First-principles data

Compound & Case & Method & Remark & Result \\
\hline
Si self-diffusion along the Σ3 (111)[1-10] symmetric tilt grain boundary in diamond-cubic Si & charge 0 & HSE & not checked against measurements; a filled level lies in the conduction band, so the defect's own charge may not be the cell's & E$_{m}$ of the Si self-interstitial along [1$\bar{1}$0] 0.53 eV; E$_{m}$ of the Si self-interstitial along [11$\bar{2}$] 0.53 eV \\
V_O defect in the interface region of a-La$_{2}$O$_{3}$ on a-HfO$_{2}$ & 4.9 Å into the amorphous La2O3 from interface 1, at a site bonded to 4 La & HSE & one site in one model; the glass itself may hold the carrier; this method missed its lab check & 0/-1 trap level above the valence band edge of amorphous La$_{2}$O$_{3}$ 4.38 eV; E$_{CBM}$(a-La$_{2}$O$_{3}$) − ε(0/-1) 0.35 eV; 0/-1 trap level above the valence band edge of amorphous HfO$_{2}$ 5.09 eV; E$_{CBM}$(a-HfO$_{2}$) − ε(0/-1) 0.47 eV; -1/-2 trap level above the valence band edge of amorphous La$_{2}$O$_{3}$ 4.57 eV; E$_{CBM}$(a-La$_{2}$O$_{3}$) − ε(-1/-2) 0.16 eV \\